rVV10 predicts that a neutral cobalt vacancy defect (VCo) in monoclinic cobalt chloride (C2/m, monoclinic) (supercell size: 36 atoms) has an average outward displacement of the defect's nearest neighbors of 0.105 Å and a displacement d_max of the most displaced host atom of 0.180 Å.

r2SCAN gives orthorhombic HfTi₃O₈ (C222, orthorhombic) a length of lattice vector a of 5.415 Å, a cell length b of 9.851 Å and a c-axis lattice parameter of 5.422 Å.

PBEsol predicts that the (110) surface of AgCu3O2 (Cmce) (8.7 Å film) has an E_vac − E_VBM of 5.60 eV.

MACE-MPA-0 (machine-learned potential) gives orthorhombic ZnInAlO₄ (Imma, orthorhombic) an atomic volume of 11.5 Å3/atom.

PBEsol predicts that a phenacite-type germanium nitride(0001) slab (6.2 Å thick film) has an E_vac − E_VBM of 6.26 eV.

r2SCAN predicts that the (100) surface of tetragonal YC2 (I4/mmm) (5.4 Å film) has a DOS within ~0.2 eV of EF of 0.364 states/eV per atom.

PBE gives tetragonal Sr₄H₄BrCl₃ (I4mm, tetragonal) a GH of 20.66 GPa, a Young's modulus (Voigt–Reuss–Hill average) of 52.10 GPa, a maximum zone-centre phonon frequency ω_max of the modelled cell of 940.6 cm-1, a mixing energy relative to SrHBr and SrHCl in the P4/nmm structure of 5.190 meV atom⁻¹, a Poisson's ratio (Hill) of 0.261 and a speed of sound (longitudinal, polycrystalline) of 4.189 km/s.

PBEsol predicts that a rhombohedral CdZnSe₂(11-20) slab (R3m, rhombohedral) (6.2 Å thick film) has a conduction band minimum below the vacuum level of 4.00 eV.

PBEsol gives Pb substituting for Sb in Cu2Sb (P4/nmm) (1 in 8) a substitution energy E_sub of 0.47 eV.

revPBE+D3(BJ) gives D019 Mg₃Al a formation energy from the elements of 0.01 eV atom⁻¹.

PET-OMat-S (machine-learned potential) gives SnGeSi6 (Amm2) a mixing energy relative to GeSi₃ and SnSi₃ in the Cmcm structure of -6.746 meV atom⁻¹.

r2SCAN gives orthorhombic Ag₂Ta₂S₃Te₃ (Amm2, orthorhombic) a DOS within ~0.4 eV of EF of 0.152 states/eV per atom.

PBEsol gives a monoclinic PbCd₄S₅(010) slab (C2/m, monoclinic) (3.9 Å thick film) an E_vac − E_VBM of 5.53 eV.

r2SCAN predicts that P substituting for S in O3-type NaCrS2 (R-3m) (7.14% P) has a net spin magnetisation per cell of 20 Bohr magnetons and a maximum spin magnetic moment on a single atom of 3.071 Bohr magnetons.

PBE gives a hexagonal LiBaBi(11-20) slab (P-6m2, hexagonal) (9.7 Å thick film) a conduction band minimum below the vacuum level of 2.57 eV.

r2SCAN+SOC predicts that orthorhombic TiTaSi₄ (Amm2, orthorhombic) has a DOS within ~0.4 eV of EF of 0.389 states/eV per atom.